Calculated properties

C₃₄H₂₈S₂ (P1̄, No. 2) / r2SCAN+rVV10 / Bader volume averaged over C sites 10.5 Å^3 / Bader volume averaged over H sites 6.7 Å^3 / Bader volume averaged over S sites 25.8 Å^3
Na₂O₈Ru₃ (C2/m, No. 12) / r2SCAN shifted to the HSE06 gap / n(0) 2.71 / electronic part of the relative permittivity (εel) 7.32 / optical constant n at 589 nm 2.73 / optical anisotropy Δn in the long-wavelength limit 0.854 / optical birefringence at 589 nm 1.440 / photon energy hν at the 1 per micron onset of direct absorption 1.77 eV
BiFeO₅Zn (P2₁/c, No. 14) / r2SCAN+U / absolute value of the spin moment μS at the Fe site (SOC included) 3.87 Bohr magnetons
C₁₆H₁₆FN₃O₄ (P1̄, No. 2) / r2SCAN+rVV10 / closest H–O contact distance 1.00 Å / closest H–N contact distance 1.01 Å / closest C–H contact distance 1.08 Å / closest C–N contact distance 1.31 Å / closest C–O contact distance 1.34 Å / closest C–F contact distance 1.35 Å
Al₅Pt₃Sc₂ (Cmc2₁, No. 36) / r2SCAN meta-GGA / Sc 3d partial density of states at the Fermi level per eV per Sc atom 0.79 / Pt 5d partial density of states at the Fermi level per eV per Pt atom 0.17 / Al 3p partial density of states at the Fermi level per eV per Al atom 0.31
Bi₂Li₃NdS₆ (C2/m, No. 12) / r2SCAN meta-GGA / energy separation between the two highest valence bands 0.69 eV
Mg₂STe (I4̄2d, No. 122) / r2SCAN+rVV10 / conduction-band effective mass 0.26 m₀
Cu₃O₈Pb₂SmSr₂ (P4/mmm, No. 123) / r2SCAN meta-GGA / conduction-band effective mass 0.91 m₀
BCsSe₂ (C2/c, No. 15) / r2SCAN+rVV10 / 5p-projected electron count per Cs site in the occupied bands 6.0 / occupied Cs 5p band centre relative to the VBM -8.40 eV / 2p-projected electron count per B site in the occupied bands 2.3 / 4p-projected electron count per Se site in the occupied bands 4.5 / occupied Se 4p band centre relative to the VBM -2.35 eV
Mo₄PdV₅ (P4/mmm, No. 123) / r2SCAN meta-GGA / C11 364 GPa / C12 162 GPa / C13 143 GPa / C33 352 GPa / C44 50.3 GPa / C66 48.4 GPa
VMnNi6 (P4/mmm) / r2SCAN meta-GGA / dNN(Ni–Ni) 2.46 Å / closest V–Ni contact distance 2.46 Å / closest Mn–Ni contact distance 2.50 Å
GaMoTi₂ (P4/mmm, No. 123) / r2SCAN meta-GGA / real part of the dielectric function at 633 nm 8.1 / imaginary part of the dielectric constant at a wavelength of 633 nm 27